## Cd₂HgSrF₈ (No. 47)
r²SCAN + spin-orbit coupling results
VB spin splitting: 0.00 meV
linear-in-k valence-band spin-splitting parameter: 0.00 eV Å
energy separation of the spin-split conduction bands: 0.00 meV
linear spin-splitting coefficient of the conduction band: 0.00 eV Å

## CdSeO3 (P21/c)
r²SCAN + spin-orbit coupling results
VB spin splitting: 0.00 meV
linear-in-k valence-band spin-splitting parameter: 0.00 eV Å
energy separation of the spin-split conduction bands: 0.00 meV
linear spin-splitting coefficient of the conduction band: 0.00 eV Å

## monoclinic NaSbS2 (C2/c)
r²SCAN + spin-orbit coupling results
VB spin splitting: 0.00 meV
linear-in-k valence-band spin-splitting parameter: 0.00 eV Å
energy separation of the spin-split conduction bands: 0.00 meV
linear spin-splitting coefficient of the conduction band: 0.00 eV Å

## C₁₀H₁₈N₂O₃ (No. 4)
r²SCAN + spin-orbit coupling results
VB spin splitting: 1 meV
energy separation of the spin-split conduction bands: 0.00 meV

## CeRbON (No. 160)
r²SCAN + spin-orbit coupling results
VB spin splitting: 57 meV
linear-in-k valence-band spin-splitting parameter: 0.35 eV Å
energy separation of the spin-split conduction bands: 0.00 meV

## HgSH (No. 14)
r²SCAN + spin-orbit coupling results
VB spin splitting: 0.00 meV
linear-in-k valence-band spin-splitting parameter: 0.00 eV Å
energy separation of the spin-split conduction bands: 0.00 meV
linear spin-splitting coefficient of the conduction band: 0.00 eV Å

## Sr2PN3 (Cmcm)
r²SCAN + spin-orbit coupling results
VB spin splitting: 0.00 meV
linear-in-k valence-band spin-splitting parameter: 0.00 eV Å
energy separation of the spin-split conduction bands: 0.00 meV
linear spin-splitting coefficient of the conduction band: 0.00 eV Å

## CuKS (No. 62)
r²SCAN + spin-orbit coupling results
VB spin splitting: 0.00 meV
linear-in-k valence-band spin-splitting parameter: 0.00 eV Å
energy separation of the spin-split conduction bands: 0.00 meV
linear spin-splitting coefficient of the conduction band: 0.00 eV Å

## CaTlO₂Br (No. 11)
r²SCAN + spin-orbit coupling results
VB spin splitting: 0.00 meV
linear-in-k valence-band spin-splitting parameter: 0.00 eV Å
energy separation of the spin-split conduction bands: 0.00 meV
linear spin-splitting coefficient of the conduction band: 0.00 eV Å

## K2CuMgCl5 (Cmc21)
r²SCAN + spin-orbit coupling results
VB spin splitting: 55 meV
linear-in-k valence-band spin-splitting parameter: 0.43 eV Å
energy separation of the spin-split conduction bands: 0.00 meV

## C₆H₁₄S₂Te (No. 2)
r²SCAN + spin-orbit coupling results
VB spin splitting: 0.00 meV
linear-in-k valence-band spin-splitting parameter: 0.00 eV Å
energy separation of the spin-split conduction bands: 0.00 meV
linear spin-splitting coefficient of the conduction band: 0.00 eV Å

## Y2O2S (Immm)
r²SCAN + spin-orbit coupling results
VB spin splitting: 0.00 meV
linear-in-k valence-band spin-splitting parameter: 0.00 eV Å
energy separation of the spin-split conduction bands: 0.00 meV
linear spin-splitting coefficient of the conduction band: 0.00 eV Å